Q: What does DFT (r2SCAN) give for Ti₅O (C2/c) (remark: the crystal is unstable)?
A: The energy given off on taking up solid Al is 1.21 eV per Al atom.

Q: What does DFT (r2SCAN) give for Y₂Fe₂C₃ (C2/m) (remark: the crystal is unstable)?
A: The energy given off on taking up solid Al is 2.63 eV per Al atom.

Q: What does DFT (r2SCAN) give for Y₅Pu₃Se₈ (R3̄m) (remark: the crystal is unstable)?
A: The energy given off on taking up solid Al is 0.55 eV per Al atom.

Q: What does DFT (r2SCAN) give for BaMg₃Ge₂ (C2/m) (remark: the crystal is unstable)?
A: The energy given off on taking up solid Al is 0.46 eV per Al atom.

Q: What does DFT (r2SCAN) give for Ti3Al (P63/mmc)?
A: The energy given off on taking up solid Al is 0.74 eV per Al atom and the mass that the first step takes up as Al is 31.6 %.

Task: estimate the DFT (r2SCAN) result for LaMg₆Ge₂ (P4/mmm) (remark: the crystal is unstable).
Answer: energy given off on taking up solid Al 0.32 eV per Al atom

Task: estimate the DFT (r2SCAN) result for Pa₃Al (I4/mmm).
Answer: energy given off on taking up solid Al 0.51 eV per Al atom and mass that the first step takes up as Al 18.7 %

Task: estimate the DFT (r2SCAN) result for Tm₂NbCo₂ (Immm) (remark: the crystal is unstable).
Answer: energy given off on taking up solid Al 1.29 eV per Al atom

Q: What does DFT (r2SCAN) give for A15 Mo3Al (Pm-3n)?
A: The energy given off on taking up solid Al is 0.44 eV per Al atom and the mass that the first step takes up as Al is 60.0 %.

Q: What does DFT (r2SCAN) give for Y3MnC3 (Cmcm) (remark: the crystal is unstable)?
A: The energy given off on taking up solid Al is 1.48 eV per Al atom.

Q: What does DFT (r2SCAN) give for Hf3C2S (P63/mmc)?
A: The energy given off on taking up solid Al is 0.05 eV per Al atom and the mass that the first step takes up as Al is 33.6 %.

Q: What does DFT (r2SCAN) give for Ti₄GeN₃ (P6₃/mmc) (remark: the crystal is unstable)?
A: The energy given off on taking up solid Al is 0.91 eV per Al atom.